Calculated properties

- BaC2S2O6F6 (C2/c): r2SCAN+rVV10 modulus of rigidity 10 GPa, Young's modulus (Y) 26 GPa
- Al4Sb3As (P63mc): r2SCAN+rVV10 modulus of rigidity 34 GPa, Young's modulus (Y) 86 GPa
- La2MnO4 (P42/ncm): r2SCAN+U modulus of rigidity 44 GPa, Young's modulus (Y) 119 GPa
- Zn3BaS4 (P2): r2SCAN modulus of rigidity 18 GPa, Young's modulus (Y) 46 GPa
- CrMn5RhIr5Pd (I4mm): r2SCAN modulus of rigidity 129 GPa, Young's modulus (Y) 322 GPa
- Ni3GeSb (Pnma): r2SCAN modulus of rigidity 59 GPa, Young's modulus (Y) 157 GPa
- SnBa4Ge (P21/m): r2SCAN modulus of rigidity 12 GPa, Young's modulus (Y) 30 GPa
- LuSc3O6 (R3): r2SCAN modulus of rigidity 85 GPa, Young's modulus (Y) 220 GPa
- Ti8MoC6Sb2 (Cm): PBEsol modulus of rigidity 100 GPa, Young's modulus (Y) 250 GPa
- MgRb2H4 (Pnma): r2SCAN modulus of rigidity 7 GPa, Young's modulus (Y) 19 GPa
- MoTi2N4 (Cmmm): r2SCAN modulus of rigidity 155 GPa, Young's modulus (Y) 378 GPa
- InZn2AsTe2 (Imm2): r2SCAN+rVV10 modulus of rigidity 26 GPa, Young's modulus (Y) 67 GPa